DFT results

| Crystal | System | Functional | Remark | Binding energy of the O 1s photoemission line (zero at the Fermi level, calibrated using one measured line) [eV] |
|---|---|---|---|---|
| bare W(110) | O atom (in C5O5W; bonded to C; one of 3 alike) of the adsorbed product of the step W(CO)6 → W(CO)5* + CO*, coverage 0.88 per nm² | PBEsol ΔSCF on r²SCAN+rVV10 geometries | its lab check passed, but had no case like this; the product may have lower forms | 532.40 |